DFT results

Within r2SCAN meta-GGA, V₃Zr₃C (space group Fd-3m) is found to have a largest atomic magnetic moment of 1.28 μB, a Js of 0.00 T, an absolute spin polarisation at the Fermi level of 0.00 % and an energy of the lowest non-ferromagnetic order relative to the ferromagnetic state of -7 meV per magnetic atom.
Nd4Bi3 (space group I-43d) was studied in r2SCAN meta-GGA, where its shear modulus μ equals 29 GPa and its E equals 74 GPa.
AlNiTa (space group Amm2) was studied in r2SCAN meta-GGA, where its mass density equals 10.61 g/cm3, its decomposition energy ΔEd (compound minus competing phases) equals 34 meV atom⁻¹, its crystal binding energy relative to isolated atoms equals 5.86 eV per atom and its Fermi-level density of states equals 0.77 per eV per atom.
Sn₃InCuS₈ (space group R3m) was studied in r²SCAN+rVV10, where its mass density equals 4.64 g/cm3 and its crystal binding energy relative to isolated atoms equals 3.78 eV per atom.
the V₂₀Si₄C₇P(102) surface (space group Cmm2) was studied in r2SCAN meta-GGA, where its surface formation energy equals 2.74 J/m².
Within r2SCAN meta-GGA, a neutral vacancy on the Ga sublattice (V_Ga) in Ga₂Pd₃Mg (space group P-3m1) (Ga-rich) is found to have a defect formation enthalpy ΔHf of 0.70 eV.
W₄CuAgLa₂O₁₆ (space group P1) was studied in HSE06 hybrid DFT, where its calculated band gap Eg equals 2.99 eV.
Within r2SCAN meta-GGA, ZnInAlO4 (space group R3m) is found to have a bulk modulus B of 187 GPa.
orthorhombic BaSi₂ (space group Pnma) was studied in HSE06 hybrid DFT, where its calculated band gap Eg equals 1.28 eV. Experiment gives BaSi2 (Pnma) a band gap of 1.3 eV (orthorhombic BaSi2 type, 300 K, indirect).
Within r²SCAN+rVV10, Nb₁₂ZnSe₁₆ (space group P-1) is found to have a mass density of 6.70 g/cm3, a decomposition energy ΔEd (compound minus competing phases) of 39 meV atom⁻¹, a crystal binding energy relative to isolated atoms of 5.31 eV per atom and a Fermi-level density of states of 0.44 per eV per atom.
Within r2SCAN meta-GGA, Pd₂CeGe₂ (space group I4/mmm) is found to have a mass density of 8.69 g/cm3, a decomposition energy ΔEd (compound minus competing phases) of -27 meV atom⁻¹, a crystal binding energy relative to isolated atoms of 4.83 eV per atom and a Fermi-level density of states of 0.57 per eV per atom.
Within r²SCAN+rVV10, PbTeO3 (space group P41) is found to have an enthalpy of formation of -1.28 eV per atom.
Within r2SCAN meta-GGA, the (201) surface of Y2Cu2Pb (space group P4/mbm) (remark: on (201), O next to Y, H to Cu and Y) is found to have a H₂O dissociation barrier relative to the adsorbed molecule at the r2SCAN level of 0.25 eV, a r²SCAN transition state energy for dissociative chemisorption of H₂O of -0.7 eV and an EFS(H₂O dissociation, adjacent fragments, r²SCAN) of -2.38 eV.
Within r2SCAN meta-GGA, the SnLa₃O₆(21-31) surface (space group R-3) (remark: perhaps lowered by a distortion) is found to have a surface formation energy of 0.65 J/m².
AuSrP (space group P6₃/mmc) was studied in HSE06 hybrid DFT, where its mass density equals 7.55 g/cm3 and its decomposition energy ΔEd (compound minus competing phases) equals -116 meV atom⁻¹.
Within r2SCAN meta-GGA, the GaHf₂Si(012) surface (space group P2₁/m) is found to have a workfunction of 4.40 eV.
the GaSr₁₁Ba₂₄O₃₆(100) surface (space group Pm) was studied in r2SCAN meta-GGA, where its surface formation energy equals 0.46 J/m².
Within r2SCAN meta-GGA, Hf₂NdF₁₁ (space group Ibam) (remark: 4f moments left out) is found to have a magnetic moment of 0.00 μB/atom.
Within HSE06, as a correction to r²SCAN+rVV10, the GaLaTe₂(10-14) surface (space group R-3m) is found to have an ionization energy I from DFT-HSE06 of 3.92 eV and an E_vac − EC (HSE06) of 3.13 eV.
Ti₄LiN₅ (space group C2/m) was studied in r2SCAN meta-GGA, where its cell volume per atom equals 9.3 Å³/atom.
Within r2SCAN meta-GGA, ZrTi4C5 (space group I4/m) is found to have a mass density of 5.29 g/cm3, a decomposition energy ΔEd (compound minus competing phases) of 58 meV atom⁻¹, a crystal binding energy relative to isolated atoms of 7.18 eV per atom and a Fermi-level density of states of 0.13 per eV per atom.
Te₂SeO₇ (space group Pmn2₁) (scheme: MBD, parts: layers) was studied in HSE06+MBD (on r²SCAN+D4's structures), where its MBD-corrected HSE06 exfoliation energy E_exf equals 34.8 meV Å⁻².
Al₁₁Sr₈SbO₂₄Se₂ (space group P-4) was studied in HSE06 hybrid DFT, where its enthalpy of formation equals -2.94 eV per atom.
Within r2SCAN meta-GGA, ZnLi₂F₄ (space group C2/m) is found to have an enthalpy of formation of -2.90 eV per atom.